Calculated properties

We ran r²SCAN+rVV10 on BP [P63/mmc] (+1.5% biaxial strain in the (0001) plane) and found that its strain normal to the (0001) plane is -0.022 %.
When Co3Ni2 [P4/mmm] (+0.75% biaxial strain in the (110) plane) is calculated with GGA-PBEsol, the lattice constant a is 2.432 Å, the lattice constant c is 17.71 Å, the density is 9.332 g/cm³, the mean distance to the nearest neighbour is 2.432 Å, the shortest distance from Co to its first shell of neighbours is 2.432 Å and the longest distance from Co to its first shell of neighbours is 2.489 Å.